First-principles data

We ran hybrid DFT (HSE06) on La1 Mg2 Nb1 O6 (C2/m) and found that its average nearest-neighbor distance at the 5-coordinate Mg site is 2.026 angstrom.